second intermediate of Si–Si bond scission in Si(SiH₃)(OH)₂–SiH₃ (Si cluster model) by aqueous HF₂⁻, 6 further explicit waters, etchant at 1 mol/L, associative path; at this point: with the bond broken and a new group on the center | ωB97M-V/SMD//B3LYP-D4 | intrinsic atomic orbital charge on the central Si 1.58 e | intrinsic atomic orbital charge on the leaving Si -0.23 e | Si-F Wiberg bond order (new bond) 0.60